Simulation summary

Calculations on tetragonal Ag2Pd9Nb (No. 123) with DFT (r2SCAN) yield an a of 3.950 Å and a lattice parameter c of 11.86 Å.
Calculations on the (11-20) surface of HgSnBi2 (R-3m) (8.8 Å film) with DFT (r2SCAN) yield a mean nearest-neighbour (NN) spacing of 3.000 Å, a separation of the film's two opposite outermost atomic planes of 7.349 Å and a separation of the closest pair of atoms of 2.964 Å.
With DFT (r2SCAN), we obtain for the neutral O vacancy (6-fold site) in trigonal MoY2Ba3O9 (No. 164) (30-atom cell) a computed E_LUMO − E_HOMO of 0.000 eV.
With DFT (PBEsol), we obtain for orthorhombic Al4Se4TeS (No. 25) a reciprocal of the direction-averaged inverse hole effective mass of 1.448 m₀.
With DFT (r2SCAN), we obtain for the (001) surface plane of tetragonal CuTiSb (No. 139) (6.7 Å film) a density of states within about 0.2 eV of the Fermi energy of 0.806 states/eV per atom.
With hybrid DFT (HSE06), we obtain for the (10-10) surface plane of trigonal Pt2Ir (No. 164) (12.0 Å film) (remark: doubtful: it includes the strain energy of another functional's geometry) an E_surf of 2.08 J/m^2.
Calculations on the (100) surface plane of tetragonal Rh2KP2 (No. 139) (3.9 Å film) with MS-B86bl yield a work function Φ of 4.13 eV.
With r2SCAN+D4, we obtain for the (11-20) surface of Cd3HgS2Se2 (R3m) (10.5 Å film) (remark: doubtful: it includes the strain energy of another functional's geometry) an E_surf of 0.44 J/m^2.
With hybrid DFT (HSE06), we obtain for orthorhombic GaIr2Ca2 (No. 71) a computed VBM–CBM gap of 0.00 eV.
With DFT (r2SCAN), we obtain for orthorhombic Hg2Cd3Se2S3 (No. 44) a reciprocal of the direction-averaged inverse hole effective mass of 0.176 m₀ and a formation energy referenced to the Imm2 phases of Cd3Hg2Se5 and Cd3Hg2S5 of 8.439 meV atom⁻¹.
Calculations on an Y-on-Sc substitution (12-fold site) in trigonal Sn2Sc6Si (No. 157) (1 in 18) with hybrid DFT (HSE06) yield a substitution energy E_sub of 0.43 eV.
Calculations on the neutral Zn vacancy (4-fold site) in tetragonal GaZn3Pd4Ba2 (No. 115) (30-atom cell, from the pure elements) with SG4 (remark: doubtful: it includes the strain energy of another functional's geometry) yield an E_form of 1.23 eV.